At the r2SCAN level, monoclinic Rb₈ThMo₆O₂₄ (C2/c, #15) shows an average atomic basin volume of rubidium from Bader analysis of 25.1 Å3, an average atomic basin volume of thorium from Bader analysis of 17.4 Å3, an average atomic basin volume of molybdenum from Bader analysis of 11.2 Å3 and an average atomic basin volume of oxygen from Bader analysis of 17.7 Å3.